Simulation summary

aluminium oxyfluoride [P2<sub>1</sub>/c] by r²SCAN -> quadrupole coupling size (O) 2.87 MHz, highest NQR line (O) 0.837 MHz, field gradient Vzz (F) 11.0 ×10²¹ V/m², field gradient's asymmetry (F) 0.39
Cl<sub>6</sub>CsInTh [P-31c] by r2SCAN+rVV10 -> quadrupole coupling size (In) 32.9 MHz, highest NQR line (In) 5.48 MHz, field gradient Vzz (Th) 6.93 ×10²¹ V/m², field gradient's asymmetry (Th) 0.00, quadrupole coupling size (Th) 521 MHz, highest NQR line (Th) 156 MHz
AlCo<sub>2</sub>Hf<sub>2</sub> [Cmmm] by r²SCAN -> quadrupole coupling size (Co) 70.8 MHz, highest NQR line (Co) 14.9 MHz, field gradient Vzz (Al) -4.78 ×10²¹ V/m², field gradient's asymmetry (Al) 0.46, quadrupole coupling size (Al) 17.0 MHz, highest NQR line (Al) 4.90 MHz
InNi<sub>3</sub>Sn<sub>5</sub> [P6/mmm] by r²SCAN -> quadrupole coupling size (In) 20.4 MHz, highest NQR line (In) 3.40 MHz
AgPdTeO6 [P-31c] by r²SCAN -> quadrupole coupling size (O) 9.13 MHz, highest NQR line (O) 2.72 MHz
C<sub>6</sub>H<sub>15</sub>N<sub>3</sub>OP<sub>2</sub> [P-3] by r2SCAN+rVV10 -> quadrupole coupling size (N) 5.61 MHz, highest NQR line (N) 4.66 MHz
CuPd<sub>4</sub>Sb<sub>2</sub> [P4/mmm] by r²SCAN -> quadrupole coupling size (Cu) 2.77 MHz, highest NQR line (Cu) 1.38 MHz
FeV<sub>3</sub>Zr<sub>2</sub> [P6<sub>3</sub>/mmc] by r²SCAN -> quadrupole coupling size (V) 2.07 MHz, highest NQR line (V) 0.441 MHz, field gradient Vzz (Fe) -0.45 ×10²¹ V/m², field gradient's asymmetry (Fe) 0.76
C5H8F4N2O [C2/c] by r2SCAN+rVV10 -> quadrupole coupling size (N) 9.56 MHz, highest NQR line (N) 8.05 MHz
BaNb<sub>2</sub>O<sub>11</sub>P<sub>2</sub> [R-3m] by r²SCAN -> quadrupole coupling size (Nb) 22.0 MHz, highest NQR line (Nb) 3.67 MHz, field gradient Vzz (P) -3.60 ×10²¹ V/m², field gradient's asymmetry (P) 0.00
CrMn<sub>2</sub>O<sub>6</sub> [P-31m] by r2SCAN+U -> quadrupole coupling size (Cr) 8.30 MHz, highest NQR line (Cr) 4.15 MHz, field gradient Vzz (O) -6.93 ×10²¹ V/m², field gradient's asymmetry (O) 0.30, quadrupole coupling size (O) 4.29 MHz, highest NQR line (O) 1.27 MHz
CuInSe<sub>3</sub>Zr [Cmcm] by r²SCAN -> quadrupole coupling size (In) 23.8 MHz, highest NQR line (In) 3.67 MHz, field gradient Vzz (Zr) 2.38 ×10²¹ V/m², field gradient's asymmetry (Zr) 0.99, quadrupole coupling size (Zr) 10.1 MHz, highest NQR line (Zr) 2.68 MHz